DFT results

| formula | system | method | remark | result |
|---|---|---|---|---|
| unsupported 8-cation-layer HfO2 (112) slab cleaved from the tetragonal P42/nmc phase | indexing cell 3.6 Å × 3.6 Å × 5.2 Å, O-to-NH substitution density of 1 per 36 Å² per side | r²SCAN+rVV10 | not checked against measurements; it may have no barrier to the lower form; sensitive to the arrangement of H; only metastable; the k-mesh can miss a band edge | average bulk-based EA of the two surfaces 1.35 eV |
| unsupported (110) nanosheet comprising 4 cationic layers of orthorhombic Pbcn-Hf0.5Zr0.5O2 | Miller indices referred to a 5.0 × 5.7 × 5.2 Å cell, alternating Hf and Zr planes, 3 H2O adsorbed per 39 Å² cell on each surface | r²SCAN+rVV10 | not checked against measurements; it may have no barrier to the lower form; some molecules are loosely bound and turn easily; sensitive to the arrangement of H; only metastable; the k-mesh can miss a band edge | electron affinity Eea of the termination with the higher vacuum energy, using the bulk conduction band edge 2.25 eV; EA (bulk band edge, lower-vacuum-level surface) 1.69 eV |